Calculated properties

PrMg8Zn4 (space group I4/mmm), (100) surface
functional: r2SCAN
remark: on the PrMg4 side of (100), next to Pr
barrier to splitting adsorbed H2 in r2SCAN: 0.38 eV
barrier to splitting gaseous H2 in r2SCAN: 0.137 eV
transition-state energy for splitting H2 in r2SCAN: 0.14 eV

Hg4CdSe5 (space group I-4m2, #119)
functional: r2SCAN
density: 7.39 g/cm³
energy above competing phases: 6 meV/atom
cohesive energy: 1.91 eV/atom
states at Fermi level: 0.00 per eV per atom